DFT results

| Compound | System | Functional | Remark | Result |
|---|---|---|---|---|
| hydroxylated monoclinic HfO2(-111), with 2.3 terminal OH and 2.3 bridging OH per nm² | reaction Mo(CO)6 → Mo(CO)5* + CO, 1.31 nm² cell | r2SCAN+rVV10 | - | newly formed Mo-O bond length in the product 2.27 Å |
| amorphous SiO2 with 4.1 OH per nm², carrying the product of O-H* + WCl5 → O-WCl4* + HCl | reaction WCl4* + H2 → WHCl3* + HCl, 1.45 nm² cell | rev-vdW-DF2//r2SCAN+rVV10 | not checked against measurements; one patch of a glass that a learned potential made; the precursor's own reaction is doubtful; the slab has a lower form | reaction energy with the products still adsorbed, referenced to the separated reactants 0.79 eV; ΔE, separated reactants → separated products 1.25 eV; byproduct desorption energy, E_des 0.47 eV |
| bare Ru(10-10) | reaction Hf(NMe2)4 → C8H23HfN4* + H* (by C-H scission; Hf(NMe2)4 = tetrakis(dimethylamido)hafnium) at a full inhibitor layer of aniline (bound by aniline → C6H6N* + ½ H2; 3.3 per nm²), 0.92 nm² cell, gas at 10 Pa | transition-state theory on r2SCAN+rVV10 | not checked against measurements; an unconfirmed saddle; crowded by its periodic images; r2SCAN+rVV10's magnetism here may be an artefact; the inhibitors move aside, over an unknown barrier; with estimated vibrations | log10 of the frequency factor for reaction of the adsorbed molecule in s⁻¹ at 250 °C 8.4; log10[k(250 °C)/s⁻¹] for the adsorbed precursor state reacting -7.9 |
| clean (110) facet of W | reaction Hf(NMe2)4 → Hf(NMe2)3* + NMe2* (Hf(NMe2)4 = tetrakis(dimethylamido)hafnium) at a full inhibitor layer of butylsilane (bound by SiH3(nBu) → SiC4H11* + ½ H2; 4.7 per nm²), 1.48 nm² cell, gas at 10 Pa | transition-state theory on rev-vdW-DF2//r2SCAN+rVV10 | not checked against measurements; from a constrained structure, not a true saddle; the final products' energy is unknown; with estimated vibrations | base-10 logarithm of the per-site net rate in s⁻¹ at 150 °C, assuming no competing reactions -73.5; base-10 logarithm of the per-site net rate in s⁻¹ at 250 °C, assuming no competing reactions -60.8; base-10 logarithm of the per-site net rate in s⁻¹ at 350 °C, assuming no competing reactions -52.2 |
| clean (110) facet of Mo | reaction [C4H9S]* + Ta(NtBu)(NMe2)3 → NMe2* + [C4H9S]Ta(NtBu)(NMe2)2 (Ta(NtBu)(NMe2)3 = (tert-butylimido)tris(dimethylamido)tantalum) at a full inhibitor layer of butanethiol (bound by BuSH → C4H9S* + ½ H2; 5.9 per nm²), 1.54 nm² cell, gas at 10 Pa | transition-state theory on optB88-vdW//r2SCAN+rVV10 | not checked against measurements; a surface atom is drawn up, over an unknown barrier; an inhibitor lifts off the surface, over an unknown barrier; from a constrained structure, not a true saddle; the final products' energy is unknown; with estimated vibrations | base-10 logarithm of the per-site net rate in s⁻¹ at 150 °C, assuming no competing reactions -97.7; base-10 logarithm of the per-site net rate in s⁻¹ at 250 °C, assuming no competing reactions -80.2; base-10 logarithm of the per-site net rate in s⁻¹ at 350 °C, assuming no competing reactions -68.3 |
| a-Si3N4 surface bearing 4.3 NH2 groups and 4.3 NH groups per nm² | reaction N-H* + HfCl4 → N-HfCl3* + HCl at a full inhibitor layer of octylphosphonic acid (bound by OctPO3H2 + NH2* → PC8H18O3* + NH3; 4.3 per nm²), 1.16 nm² cell | ωB97M-V//r2SCAN+rVV10 | not checked against measurements; from a constrained structure, not a true saddle; its edge-sharing tetrahedra may be unusually reactive; one patch of a glass that a learned potential made; the slab has a lower form | transition-state energy referenced to the reactants at infinite separation 3.08 eV; activation barrier from the adsorbed state 3.63 eV; shift of the transition-state energy by the inhibitor, inhibited less uninhibited surface, each at its best site 4.41 eV |
| bare TiN(100) slab | reaction [C2H3O2]* + RuCpEt(CO)2 → [C2H3O2]Ru(C5H5)Et(CO)* + CO (RuCpEt(CO)2 = dicarbonyl(cyclopentadienyl)(ethyl)ruthenium) at a full inhibitor layer of acetic acid (bound by AcOH → C2H3O2* + ½ H2; 5.6 per nm²), less one molecule per cell,, 1.78 nm² cell, gas at 10 Pa | transition-state theory on rev-vdW-DF2//r2SCAN+rVV10 | not checked against measurements; from a constrained structure, not a true saddle; the final products' energy is unknown; with estimated vibrations | base-10 logarithm of the per-site net rate in s⁻¹ at 150 °C, assuming no competing reactions -33.4; base-10 logarithm of the per-site net rate in s⁻¹ at 250 °C, assuming no competing reactions -27.4; base-10 logarithm of the per-site net rate in s⁻¹ at 350 °C, assuming no competing reactions -23.3 |
| Si(100)-(2×1), with one H on each dimer atom, carrying the product of MoOCl4 → MoOCl3* + Cl* (opening one of the surface's Si-Si bonds) | H2 adsorbed, 1.18 nm² cell | transition-state theory on optB88-vdW//r2SCAN+rVV10 | not checked against measurements; the precursor's own reaction is doubtful | base-10 logarithm of the rate constant for desorption of the intact molecule in s⁻¹ at 150 °C 12.8; base-10 logarithm of the rate constant for desorption of the intact molecule in s⁻¹ at 250 °C 12.8; base-10 logarithm of the rate constant for desorption of the intact molecule in s⁻¹ at 350 °C 12.8; base-10 logarithm of the rate constant for desorption of the intact molecule in s⁻¹ at 450 °C 12.7 |
| amorphous Al2O3 with 7.2×10¹⁴ OH/cm² | reaction [C6H6N]* + WOCl4 → Cl* + [C6H6N]WOCl3 at a full inhibitor layer of aniline (bound by aniline + OH* → C6H6N* + H2O; 4.5 per nm²), 1.11 nm² cell | rev-vdW-DF2//r2SCAN+rVV10 | not checked against measurements; from a constrained structure, not a true saddle; one patch of a glass that a learned potential made; the constraint may raise the top; the slab has a lower form | transition-state energy referenced to the reactants at infinite separation 2.03 eV; activation barrier from the adsorbed state 2.50 eV |
| clean (111) facet of Cu | (2,4-dimethylpentadienyl)(ethylcyclopentadienyl)ruthenium adsorbed on a full inhibitor layer of acetylacetone (enol) (bound by Hacac → C5H7O2* + ½ H2; 2.7 per nm²), 1.48 nm² cell, gas at 10 Pa | transition-state theory on rev-vdW-DF2//r2SCAN+rVV10 | not checked against measurements; with estimated vibrations | log10 θ_eq of the intact molecule at 250 °C, neglecting reactions -10.4 |
| amorphous WO3, OH coverage 4.1 nm⁻² (native WOx model) | H2 adsorbed on a full inhibitor layer of ethanol (bound by EtOH + OH* → C2H5O* + H2O; 3.4 per nm²), 1.46 nm² cell | rev-vdW-DF2//r2SCAN+rVV10 | r2SCAN+rVV10 missed its lab check on layers' densities and losses; one patch of a glass that a learned potential made | E_ads of the molecule (negative = bound) -0.10 eV |
| disordered RuO2 on Ru(0001) with an OH density of 3.8 nm⁻² (ruthenium native-oxide model) | isopropoxodimethylaluminium adsorbed, 1.57 nm² cell | transition-state theory on rev-vdW-DF2//r2SCAN+rVV10 | not checked against measurements; a lower, reacted state exists; its electronic state is in doubt; one patch of a glass that a learned potential made; the adsorbed molecule has a nearly broken bond; the reference surface relaxed to a lower form | Arrhenius E_des for intact molecular desorption at 250 °C 2.59 eV; base-10 logarithm of the rate constant for desorption of the intact molecule in s⁻¹ at 150 °C -9.8; base-10 logarithm of the rate constant for desorption of the intact molecule in s⁻¹ at 250 °C -3.9; base-10 logarithm of the rate constant for desorption of the intact molecule in s⁻¹ at 350 °C 0.1; base-10 logarithm of the rate constant for desorption of the intact molecule in s⁻¹ at 450 °C 3.0 |